DFT results

With r2SCAN (on a learned potential's structures, which DFT didn't relax again where its forces were small, with any size correction from that potential's own relaxations), we obtain for calcite-type AlBO$_{3}$ (ion: Cu, by: interstitial, directions: 1) an activation energy for interstitial copper hopping of 0.43 eV.

Calculations on Ca3Zr2Ta2N8 (C2/m) (ion: Cu, by: interstitial, directions: 1) with r2SCAN (on a learned potential's structures, which DFT didn't relax again where its forces were small, with any size correction from that potential's own relaxations) yield an activation energy for interstitial copper hopping of 5.70 eV.

Calculations on orthorhombic Y$_{3}$SbO$_{7}$ (Cmcm) with r2SCAN (on a learned potential's structures, which DFT didn't relax again where its forces were small, with any size correction from that potential's own relaxations) yield an activation energy for interstitial copper hopping of 1.24 eV.

With r2SCAN (on a learned potential's structures, which DFT didn't relax again where its forces were small, with any size correction from that potential's own relaxations), we obtain for cubic Be$_{4}$WO$_{7}$ (F$\bar{4}$3m) (ion: Cu, by: interstitial, directions: 1) an activation energy for interstitial copper hopping of 2.64 eV.

With r2SCAN (on a learned potential's structures, which DFT didn't relax again where its forces were small, with any size correction from that potential's own relaxations), we obtain for benitoite-type BaTiGe$_{3}$O$_{9}$ (ion: Cu, by: interstitial, directions: 1) an activation energy for interstitial copper hopping of 1.56 eV.

Calculations on orthorhombic YCoO$_{3}$ (Pnma) (ion: Cu, by: interstitial, directions: 1) with r2SCAN+U (on a learned potential's structures, which DFT didn't relax again where its forces were small, with any size correction from that potential's own relaxations) yield an activation energy for interstitial copper hopping of 0.56 eV.

Calculations on tetragonal Hf2SrBaO6 (I-42m) (ion: Cu, by: interstitial, directions: 1) with r2SCAN (on a learned potential's structures, which DFT didn't relax again where its forces were small, with any size correction from that potential's own relaxations) yield an activation energy for interstitial copper hopping of 1.65 eV.